Within r2SCAN+rVV10, an antiparallel bilayer of boron phosphide in Ab Cb stacking (sites lettered from the bottom, anions in capitals) (remark: not checked against measurements) is found to have a VB maximum position w.r.t. the vacuum above the slab (at 0.97 of the Γ→K segment) of -5.334 eV, a proportion of the valence-band-edge state localised in layer 1 from the bottom of 50 %, a proportion of the valence-band-edge state localised in layer 2 from the bottom of 50 %, an E_CBM(K) − E_vac (top side) of -4.698 eV, a fraction of the CBM state localized on layer 1 from the bottom of 50 % and a fraction of the CBM state localized on layer 2 from the bottom of 50 %.